Within RPBE on rescaled rev-vdW-DF2 geometries, Ti in place of one Si atom 2.1 Å below the Sc-terminated ScSi(010) surface (axes c < a < b, Ti relaxes off the site) (remark: the same calculation in rev-vdW-DF2 missed its lab check on pure metals; a host atom moved far off its site; reference state: run without spin, though it may be magnetic) is found to have a segregation energy ΔE_seg referenced to a like site 5.4 Å beneath the surface (negative values favour this site) of -0.23 eV.

a regular Si-Si bond with added H near the interface of SiO2 on Si(001) (0.2 Å into the amorphous SiO2 from interface 2) was studied in HSE06 (remark: one site in one model; the passivant doesn't stay bonded at the defect; the defect moves or rebonds away from this site; not checked against measurements), where its reaction energy ΔE for passivation with a reservoir of H2 molecules (Fermi level in the middle of the silicon band gap, negative when exothermic) equals 0.90 eV.

Within r2SCAN, a Ga atom (neighbours O at 1.79, 1.86, 1.86 and 1.89 Å; nearest metal Ga at 3.10 Å; 3.91 Å from the defect) at an O vacancy (charge +1; the missing O was bonded to 3 Ga; nearest metals Ga at 1.6 Å, Ga at 1.9 Å, Ga at 2.2 Å, In at 3.2 Å and Ga at 3.7 Å) in amorphous In-Ga mixed oxide with a molar In-to-Ga ratio of 1:2 (remark: not checked against measurements; a learned potential made the glass; this method's Ga and In couplings were 30 to 70% too small in two measured radicals; the isotropic part lacks core polarization; this form is never the stable one in HSE06) is found to have an isotropic ⁶⁹Ga hyperfine interaction A_iso of 82.6 MHz, a smallest-magnitude ⁶⁹Ga A-tensor principal value of 79.5 MHz, a ⁶⁹Ga HFC tensor principal value of intermediate magnitude of 79.8 MHz and a ⁶⁹Ga hyperfine coupling Azz (largest-magnitude principal value) of 88.5 MHz.

SiMe3(NEt2) adsorbed on Si(100)-(2×1), with one H on each dimer atom (coverage 0.85 per nm², intact) was studied in r2SCAN+rVV10, where its closest nonbonded contact between adsorbate N and surface H equals 2.52 angstrom.

Within vdW-DF2, AlMe2Cl adsorbed on bare IrO2(110) (coverage 0.83 per nm², intact) (remark: the thin slab distorts; at best metastable, as a reacted form is lower in r2SCAN+rVV10) is found to have a shortest adsorbate–surface Al–O distance of 1.84 angstrom.

Within r2SCAN+rVV10, C2H4 adsorbed on bare C54-TiSi2(001) (coverage 0.64 per nm², intact) (remark: not checked against measurements; the thin slab distorts; the surface is metastable, as it has a lower form) is found to have an electronic adsorption energy ΔE_ads, exothermic negative of -1.64 eV.

Within HSE06 on r2SCAN geometries, a Ga atom (bonded to 4 O; 2.45 Å from the defect) at interstitial H (charge -1; as H on metal; nearest metals Ga at 1.5 Å, Ga at 2.5 Å, Zn at 2.8 Å, Ga at 3.3 Å and Ga at 3.4 Å) in a-InGaZnO4 at a low density of 5.53 g/cm³ (remark: such values missed their lab check; a learned potential made the glass; usually not the lowest form at this charge; includes a lasting rearrangement of the glass) is found to have a C_Q(⁷¹Ga) of 12.2 MHz.

Within HSE06 ΔSCF on r2SCAN+rVV10 geometries, a C atom (bonded to H, O and 2 C; one of 4 alike) of intact adsorbed Ti(OiPr)4 on β-Si3N4(0001) with 6.0 NH2 and 6.0 NH per nm² (coverage 0.67 per nm²) (remark: its lab check passed, but had no case like this) is found to have a C 1s binding energy (referenced to the vacuum level of the adsorbate-free surface, calibrated to one measured line) of 290.46 eV.

Within HSE06 ΔSCF, an O atom (bonded to 2 Si at 1.61 Å with an angle of 158°; 3.4 Å from the defect's centre; 2.2 Å into the amorphous SiO2 from the interface) at interstitial H (charge +1; 4.5 Å into the amorphous SiO2 from the interface) in a stack of SiO2 on strained Si0.75Ge0.25(001) lattice-matched in plane to Si (remark: atoms' shifts narrowly missed their lab check; one small model of the interface; the alloy is an ordered stand-in) is found to have a ΔEB(O 1s) referenced to the average line position inside the a-SiO2 layer without the defect of 0.52 eV.

The reaction B-C + H2O → B-OH + H-C of one molecule with one B-C bond in amorphous SiBCN (hydrogen content 8 at.%, cell composition Si28B24N54C8H10) (at one 1.61 Å bond picked as typical, with the attacked B bonded to 2 N and 1 C, and the leaving C to 1 B and 3 Si at angles of 102°, 110° and 132° to the bond) was studied in r2SCAN+rVV10 (remark: not checked against measurements; the glass is a bond-switching model; this glass's gap and easiest reactions may be those of defects), where its relative energy ΔE of the reactant complex (free gas + empty glass = 0) equals -0.69 eV.

HF adsorbed on bare α-MoO3(010) (coverage 0.77 per nm², intact) was studied in ωB97M-V//r2SCAN+rVV10 (remark: not checked against measurements), where its electronic adsorption energy ΔE_ads, exothermic negative equals -0.25 eV.

single strontium adatom on suspended monolayer PtSe2 (1T polytype) without defects was studied in r2SCAN+rVV10 (remark: this method missed its lab check), where its Eb at the lowest-energy site, relative to the free atom (positive = bound) equals 2.78 eV and its relative energy of the deepest site (zero: Sr atom in its bulk) equals -0.80 eV.

gaseous AlCpH2 (name: (cyclopentadienyl)dihydridoaluminium) was studied in PBE0-D3(BJ)//ωB97X-D3(BJ) (remark: not checked against measurements; the ion is at best metastable), where its adiabatic electron affinity including structural rearrangement of the anion equals 0.22 eV and its VDE of the anion after isomerisation equals 1.29 eV.

the reaction CH2CHCH2* + O* → CH2CHCH* + OH* on Co(0001) was studied in rev-vdW-DF2 (remark: this method missed its lab check), where its activation energy relative to the separately adsorbed reactants equals 1.13 eV.

Within ωB97M-V//ωB97X-D3(BJ), the gas-phase dissociation BuPO3H2⁺ (rearranged) → CH3CH2CH2CH2PO2OH + H⁺ (parent molecule: butylphosphonic acid) (remark: not checked against measurements) is found to have a ΔE_diss(0 K) of 9.77 eV.

Within r2SCAN on r2SCAN+rVV10 geometries, a Br atom (bonded to Ti, and to Al of the surface; one of 4 alike) of intact adsorbed TiBr4 on bare NiAl(110) (coverage 1.08 per nm²) is found to have an atoms-in-molecules (AIM) charge on Br in the ground state of -0.66 e, a final-state Bader charge of Br, including the core-hole charge of -0.06 e and a gain in QTAIM electron population of the adsorbate due to the core hole (exaggerates the charge transfer) of 0.58.

Within PBE0-D3(BJ) on r2SCAN+rVV10 geometries, the reaction Si-O + H2 → Si-H + H-O of one molecule with one Si-O bond in non-crystalline silicon oxycarbide containing 9 atom % C but no H (simulation cell Si42C10O64) (at one 1.67 Å bond picked for a low transition state, with the attacked Si bonded to 4 O, and the leaving O to 2 Si at an angle of 158° to the bond) (remark: not checked against measurements; the glass is a bond-switching model) is found to have a relative energy ΔE of the reactant complex (free gas + empty glass = 0) of -0.13 eV.

Within HSE06 on r2SCAN geometries, an O atom (neighbours Zn at 1.96 Å (which has 4 O), Zn at 2.04 Å (5 O), In at 2.07 Å (5 O), Zn at 2.08 Å (4 O); 2.49 Å from the defect) at interstitial H (charge -1; as H on metal; nearest metals Ga at 1.5 Å, Ga at 2.3 Å, Zn at 2.5 Å, Zn at 3.0 Å and Ga at 3.1 Å) in amorphous oxide with a metal composition of In:Ga:Zn = 1:1:4 (remark: such values missed their lab check; a learned potential made the glass; usually not the lowest form at this charge) is found to have an electric quadrupole coupling constant C_Q of the O-17 nucleus of 3.99 MHz and a quadrupole asymmetry parameter η of 0.57.

Within r2SCAN, P at the Σ5 (001) twist grain boundary in fcc Cu (substituting on the most open Cu site, one solute atom per 0.64 nm²) (remark: this method missed its lab check) is found to have an energy change on moving the solute from a substitutional site in bulk Cu to the segregation site of 0.06 eV.

HF2⁻-mediated Si–N bond breaking in the SiH(OH)2-NHSiH3 cluster model of silicon nitride in water (3 further explicit waters, etchant at 1 mol/L, associative path) was studied in ωB97M-V/SMD//B3LYP-D4 (remark: this method missed its lab check), where its relative electronic energy of the pre-reactive complex (separated reactants set to zero) equals -54.8 kJ/mol, its electronic energy of the Si–F bond-forming first transition state with respect to the separated reactants equals -25.4 kJ/mol, its electronic energy change from the separated reactants to the first intermediate (adduct) equals -42.1 kJ/mol, its ΔE_elec of transition state TS2 (2-fold H transfer) vs. separated reactants equals -19.3 kJ/mol, its electronic energy ΔE of intermediate 2 (adduct) referenced to the free reactants equals -81.8 kJ/mol and its electronic energy of TS3 (Si-N bond cleavage) relative to the separated reactants equals -69.6 kJ/mol.

Within ωB97M-V//ωB97X-D3(BJ), the gas-phase dissociation CF3SF5⁺ (in loosely held pieces) → SF5CF2⁺ + F (parent molecule: trifluoromethylsulfur pentafluoride) (remark: not checked against measurements) is found to have a ΔE_diss(0 K) of 3.96 eV.

Within binary-encounter-Bethe (BEB) theory on Hartree-Fock orbitals with an ωB97M-V threshold, gaseous CNMe (name: methyl isocyanide) (remark: not checked against measurements) is found to have a 12 eV total electron ionisation (EI) cross-section of 0.0395 Å², a 15 eV total electron ionisation (EI) cross-section of 0.563 Å², a 20 eV total electron ionisation (EI) cross-section of 1.70 Å², a 30 eV total electron ionisation (EI) cross-section of 3.67 Å², a 50 eV total electron ionisation (EI) cross-section of 5.45 Å² and a 70 eV total electron ionisation (EI) cross-section of 5.92 Å².

A W_Hf center in monoclinic hafnium oxide (P2_1/c) (charge 0, spin 1, about C1 symmetry, nucleus: Hf with 7 O at 2.04 to 2.25 Å, 3.41 Å from the atom with the most spin, mean of 2 alike) was studied in PBEsol on HSE06 geometries, where its site spin magnetisation (Voronoi-cell integration) equals 0.011 electrons.

the gas-phase reaction SeH(iBu) → SeH2 + Me2C=CH2 was studied in ωB97M-V//PBE0-D3(BJ) in PySCF (remark: not checked against measurements), where its ΔH‡ (298 K), one step equals 273.8 kJ/mol.

Within r2SCAN ΔSCF on r2SCAN+rVV10 geometries, a C atom (in CO; bonded to O, and to Co of the surface) of reacted COS (split into CO (on Co) and S (on Co and Si)) on clean Si-Co-Si trilayer-terminated CoSi2(111) (coverage 0.91 per nm²) (remark: not checked against measurements; other products may be lower) is found to have a C 1s BE shift (adsorbate-free surface WF added, ref. C bound to O and S in COS gas) of -4.10 eV, an initial-state part of the C 1s shift (relative to C bonded to O and S in gaseous COS, after adding the adsorbate-free surface's work function) of -0.30 eV and a final-state (screening) part of the C 1s shift (relative to C bonded to O and S in gaseous COS, after adding the adsorbate-free surface's work function) of -3.80 eV.

Within PBE0-D3(BJ)//ωB97X-D3(BJ), the gas-phase ion-pair formation e⁻ + Ru(chd)(CO)2 → Ru(CO)2⁻ + chd⁺ + e⁻ (chd: 1,3-cyclohexadiene) (remark: not checked against measurements) is found to have a thermochemical onset at 0 K of 9.17 eV.

Within r2SCAN-D4//PBE0-D3(BJ), the gas-phase reaction ZrF4(C2H4) → ZrF4 + C2H4 (remark: not checked against measurements) is found to have a reaction enthalpy for bond cleavage at 298 K of 30.8 kJ/mol.

An H atom (neighbours In at 1.81 Å (which has 6 O), In at 2.20 Å (5 O); nearest O at 2.55 and 2.55 Å) at interstitial H (charge -1; as H on metal; nearest metals In at 1.8 Å, In at 2.2 Å, In at 2.5 Å, In at 3.0 Å and In at 3.2 Å) in amorphous In-Ga mixed oxide with a molar In-to-Ga ratio of 2:1 was studied in r2SCAN (remark: such values missed their lab check, which had only other elements; a learned potential made the glass; usually not the lowest form at this charge; includes a lasting rearrangement of the glass), where its C_Q(²H) equals 0.046 MHz and its quadrupole asymmetry parameter η equals 0.41.

the gas-phase reaction GeMe(OH)3 → Ge(OH)3 + Me was studied in ωB97M(2)//PBE0-D3(BJ), where its reaction enthalpy for bond cleavage at 298 K equals 349.3 kJ/mol.

Within CCSD(T)//ωB97X-D3(BJ), the gas-phase dissociative electron attachment e⁻ + AcOEt → CH3CH2OCO⁻ + CH3 (parent molecule: ethyl acetate) (remark: not checked against measurements) is found to have a thermochemical onset at 0 K of 2.63 eV.

Within HSE06, a F_O center in rhombohedral barium titanate is found to have a F–Ti nearest-neighbour bond length for charge +1 of 2.19 angstrom, a fluorine displacement from the lattice site in the +1 charge state of 0.05 angstrom, a F–Ti nearest-neighbour bond length for charge 0 of 2.14 angstrom and a fluorine displacement from the lattice site in the 0 charge state of 0.01 angstrom.

atomic N adlayer on Al-terminated Al3Ti(110) (1.4 nm² cell) was studied in rev-vdW-DF2 (remark: not checked against measurements; the surface itself rearranges; may be far too high, as forms that rebuild the surface were set aside), where its mean formation energy per adsorbate at 12.9 per nm², against N2(g) equals -1.63 eV and its mean formation energy per adsorbate at 15.0 per nm², against N2(g) equals -1.55 eV.